DFT results

At the HSEsol level, the (10-10) surface of Sc3NiGa3Ge2 (P-62m) (22.9 Å film) (remark: doubtful: it includes the strain energy of another functional's geometry) shows a surface energy γ of 1.15 J m⁻².
According to DFT-PBEsol, a MgPb2SSe2(11-20) slab (P3m1) (6.1 Å film) has a surface energy γ of 0.56 J m⁻².
According to r²SCAN+D3(BJ)-ATM, the (100) surface of Rh3Pt (I4/mmm) (9.5 Å film) has a surface energy γ of 2.80 J m⁻².
At the vdW-DF2 level, a Mn3Ni(10-10) slab (P63/mmc) (4.3 Å film) (remark: doubtful: it includes the strain energy of another functional's geometry) shows a surface energy γ of 2.04 J m⁻².
At the r²SCAN+D4 level, an ordered In0.25Ga0.25Al0.5N(010) slab (C2/m) (4.5 Å film) shows a surface energy γ of 2.88 J m⁻².
At the DFT-PBEsol level, the (010) surface of Au2Ag3 (Fdd2) (10.5 Å film) (remark: doubtful: the cells may differ in a second way, such as a distortion that only some of them made, so their differences needn't come from the stated change) shows a surface energy γ of 1.03 J m⁻².
According to DFT-HSE06, a BaFeRhP2(100) slab (I-4m2) (7.7 Å film) (remark: doubtful: it includes the strain energy of another functional's geometry) has a surface energy γ of 0.60 J m⁻².
When CaF2 (Fm-3m) is measured, the surface energy is 0.45 J/m² (298 K). According to DFT-r2SCAN, a calcium fluoride(311) slab (Fm-3m) (16.3 Å film) has a surface energy γ of 1.11 J m⁻².
At the r²SCAN+D3(BJ)-ATM level, the (110) surface of Pd4AuSn (C2/m) (14.2 Å film) shows a surface energy γ of 1.75 J m⁻².
According to r²SCAN+SOC, the (010) surface of CdZnO2 (Cmc21) (6.3 Å film) (remark: doubtful: it includes the strain energy of another functional's geometry) has a surface energy γ of 1.22 J m⁻².
According to MACE-MPA-0+D3(BJ) (machine-learned potential), the (010) surface of In3Al2NP4 (Cm) (7.8 Å film) has a surface energy γ of 0.92 J m⁻².
At the DFT-r2SCAN level, an ordered Zr0.75Ti0.25O2(010) slab (Cmmm) (10.2 Å film) shows a surface energy γ of 1.11 J m⁻².
According to DFT-r2SCAN, a NbW2Mo4(100) slab (Fmmm) (7.9 Å film) has a surface energy γ of 3.61 J m⁻².
At the DFT-PBEsol level, an In5NP2As2(010) slab (Cm) (6.1 Å film) shows a surface energy γ of 0.66 J m⁻².
At the SevenNet-l3i5 (machine-learned potential) level, the (100) surface of CaNi2In2 (I4/mmm) (6.5 Å film) shows a surface energy γ of 0.65 J m⁻².
According to DFT-PBEsol, the (110) surface of Ta4WMo (P4/mmm) (4.5 Å film) has a surface energy γ of 2.92 J m⁻².
At the r²SCAN+rVV10 level, a Pd3AsSe(001) slab (C2/m) (12.8 Å film) shows a surface energy γ of 0.73 J m⁻².
At the r²SCAN+SOC level, an Au8Sb(100) slab (I4/mmm) (8.9 Å film) (remark: doubtful: it includes the strain energy of another functional's geometry) shows a surface energy γ of 0.85 J m⁻².
According to DFT-r2SCAN, a NbW(001) slab (P4/nmm) (12.9 Å film) has a surface energy γ of 3.03 J m⁻².
At the HSE12s+SOC level, the (100) surface of Cu2HfS3 (P21/m) (12.1 Å film) (remark: doubtful: it includes the strain energy of another functional's geometry) shows a surface energy γ of 0.27 J m⁻².
According to PET-OMAD-S (machine-learned potential), a Sc3Zn4Al2(010) slab (C2/m) (8.6 Å film) has a surface energy γ of 1.52 J m⁻².
According to r²SCAN+rVV10, a CrRh5(10-10) slab (P-62m) (8.0 Å film) has a surface energy γ of 3.25 J m⁻².
According to PET-OMat-S (machine-learned potential), a Nb3B4(100) slab (Immm) (7.8 Å film) has a surface energy γ of 3.18 J m⁻².
According to DFT-r2SCAN, a La2PtAs2(10-10) slab (P63/mmc) (11.3 Å film) has a surface energy γ of 1.30 J m⁻².
At the PET-OMat-S+D3(BJ) (machine-learned potential) level, an ordered In0.4Ga0.6As0.6Sb0.4(100) slab (Imm2) (8.5 Å film) shows a surface energy γ of 0.61 J m⁻².
According to N12, an YRhSb(110) slab (F-43m) (4.6 Å film) has a surface energy γ of 1.06 J m⁻².
At the r²SCAN+SOC level, a Nb5W4Al(101) slab (P4/mmm) (12.7 Å film) (remark: doubtful: it includes the strain energy of another functional's geometry) shows a surface energy γ of 3.19 J m⁻².
According to DFT-PBEsol, the (010) surface of CaLaCuTe3 (P21/m) (8.6 Å film) has a surface energy γ of 0.59 J m⁻².
At the MACE-MPA-0 (machine-learned potential) level, a Sn2MnTe4(100) slab (C2/m) (20.3 Å film) shows a surface energy γ of 0.24 J m⁻².
According to DFT-PBEsol, a Cu2HfS2Se(100) slab (C2/m) (9.2 Å film) has a surface energy γ of 0.36 J m⁻².
According to PET-OMat-S (machine-learned potential), a CsNaTe(100) slab (P4/nmm) (13.1 Å film) has a surface energy γ of 0.24 J m⁻².
According to optB88-vdW, the (001) surface of CsRb4Br5 (I4/mmm) (17.3 Å film) (remark: doubtful: it includes the strain energy of another functional's geometry) has a surface energy γ of 0.20 J m⁻².